Compound; Symmetry; Method; Result
Ba2ThPuO6; No. 87; DFT-r2SCAN; "shortest Pu–O bond length 2.22 Å; shortest Th–O bond length 2.29 Å; shortest Ba–O bond length 2.80 Å"
C10H17NO; P-1; r2SCAN+rVV10; "shortest H–O bond length 0.99 Å; shortest C–H bond length 1.09 Å; shortest C–N bond length 1.28 Å; dNN(C–C) 1.36 Å"
FrYS2; P63/mmc; r2SCAN+rVV10; "shortest Y–S bond length 2.77 Å; shortest Fr–S bond length 3.52 Å"
K4Np3MoO12; C2/m; r2SCAN+U; "shortest Np–O bond length 2.02 Å; shortest Mo–O bond length 2.16 Å; shortest K–O bond length 2.93 Å"
RaLaZnRuO6; No. 8; DFT-r2SCAN; "shortest Ru–O bond length 1.93 Å; shortest Zn–O bond length 2.10 Å; shortest La–O bond length 2.47 Å; shortest Ra–O bond length 2.66 Å"
Sn2SeBrCl; No. 13; r2SCAN+rVV10; "shortest Sn–Cl bond length 2.63 Å; shortest Sn–Se bond length 2.74 Å; shortest Sn–Br bond length 3.15 Å"
Sn3AsTeSe; P21/m; r2SCAN+rVV10; "shortest Sn–Se bond length 2.80 Å; shortest Sn–As bond length 2.87 Å; shortest Sn–Te bond length 3.12 Å"
NdIrGe2; Immm; DFT-r2SCAN; "shortest Ir–Ge bond length 2.47 Å; dNN(Ge–Ge) 2.51 Å; shortest Nd–Ge bond length 3.01 Å; shortest Nd–Ir bond length 3.23 Å"
Sb4O5F2; No. 4; r2SCAN+rVV10; "shortest Sb–O bond length 1.95 Å; shortest Sb–F bond length 2.05 Å"
NbMoGe; No. 62; DFT-r2SCAN; "shortest Mo–Ge bond length 2.53 Å; shortest Nb–Ge bond length 2.67 Å"
RbLuFeS3; No. 11; r2SCAN+rVV10; "shortest Fe–S bond length 2.28 Å; shortest Lu–S bond length 2.63 Å; shortest Rb–S bond length 3.28 Å"
NiPt; No. 10; DFT-r2SCAN; shortest Ni–Pt bond length 2.55 Å
La3RhAg2; No. 65; DFT-r2SCAN; "shortest La–Rh bond length 2.90 Å; shortest La–Ag bond length 3.18 Å"
BaPd2Al9; No. 191; DFT-r2SCAN; "shortest Pd–Al bond length 2.35 Å; shortest Ba–Al bond length 3.59 Å"
C13H13NO3; No. 4; r2SCAN+rVV10; "shortest C–H bond length 1.08 Å; shortest C–O bond length 1.23 Å; dNN(C–C) 1.34 Å; shortest C–N bond length 1.38 Å"
RbKAu4P2; No. 119; r2SCAN+rVV10; "shortest Au–P bond length 2.33 Å; shortest K–Au bond length 3.69 Å; shortest Rb–Au bond length 3.70 Å"
ScFe4Sb12; No. 204; DFT-r2SCAN; "shortest Fe–Sb bond length 2.55 Å; shortest Sc–Sb bond length 3.37 Å"
SrCu3Hf4O12; No. 204; DFT-r2SCAN; "shortest Cu–O bond length 1.99 Å; shortest Hf–O bond length 2.09 Å; shortest Sr–O bond length 2.74 Å"
CuAu5Ga2; Pbam; DFT-r2SCAN; "shortest Au–Ga bond length 2.56 Å; shortest Cu–Au bond length 2.74 Å"
Au2AlBi; R-3m; DFT-r2SCAN; "shortest Au–Al bond length 2.61 Å; shortest Au–Bi bond length 3.08 Å"
TlAg2SnBr8; No. 2; r2SCAN+rVV10; "shortest Sn–Br bond length 2.59 Å; shortest Ag–Br bond length 2.63 Å; shortest Tl–Br bond length 3.27 Å"
SrHfTe3; No. 62; r2SCAN+rVV10; "shortest Hf–Te bond length 2.80 Å; shortest Sr–Te bond length 3.40 Å"
Mn2AsPO7; No. 8; r2SCAN+U; "shortest P–O bond length 1.53 Å; shortest As–O bond length 1.67 Å; shortest Mn–O bond length 2.10 Å"
CsCd4Sb3; No. 123; r2SCAN+rVV10; "shortest Cd–Sb bond length 2.87 Å; shortest Cs–Sb bond length 3.99 Å"
Tm2Mn3Si5; No. 128; DFT-r2SCAN; "shortest Mn–Si bond length 2.37 Å; shortest Tm–Si bond length 2.75 Å"
Li2Mn3GeO8; No. 12; r2SCAN+U; "shortest Ge–O bond length 1.89 Å; shortest Mn–O bond length 1.91 Å; shortest Li–O bond length 1.96 Å"
Ca3IrGa2; No. 62; DFT-r2SCAN; "shortest Ir–Ga bond length 2.47 Å; shortest Ca–Ir bond length 2.99 Å"
Rb3Ce2PaSe6; No. 12; r2SCAN+rVV10; "shortest Pa–Se bond length 2.93 Å; shortest Ce–Se bond length 3.01 Å; shortest Rb–Se bond length 3.41 Å"
La6Rh3C; P21/c; DFT-r2SCAN; "shortest La–C bond length 2.59 Å; shortest La–Rh bond length 2.78 Å"
PtZn2Al; No. 194; DFT-r2SCAN; "shortest Pt–Al bond length 2.44 Å; shortest Pt–Zn bond length 2.62 Å"
MnIn2GeO6; No. 146; r2SCAN+U; "shortest Ge–O bond length 1.89 Å; shortest Mn–O bond length 2.08 Å; shortest In–O bond length 2.11 Å"
Sr2AlTiS5; No. 36; DFT-r2SCAN; "shortest Al–S bond length 2.20 Å; shortest Ti–S bond length 2.35 Å; shortest Sr–S bond length 2.98 Å"